Na2NpSe3 [C2/m, #12] / r²SCAN+rVV10 / shear modulus 22 GPa / Young's modulus 55 GPa
Y6Ga2N [Fm-3m] / r2SCAN / shear modulus 44 GPa / Young's modulus 107 GPa
Sc2IrGa [Fm-3m, #225] / r2SCAN / shear modulus 51 GPa / Young's modulus 135 GPa
Hf2GeN [P63/mmc, #194] / r2SCAN / shear modulus 89 GPa / Young's modulus 229 GPa
Cu2BeSnTe4 [I-4] / r2SCAN / shear modulus 27 GPa / Young's modulus 70 GPa
HfGeO4 [I41/amd, #141] / r2SCAN / shear modulus 96 GPa / Young's modulus 251 GPa
Ti2Al4C5 [R-3m] / r2SCAN / shear modulus 132.2 GPa / Young's modulus 325 GPa
La3FeO6 [Cmc21, #36] / r²SCAN+U+rVV10 / shear modulus 47 GPa / Young's modulus 126 GPa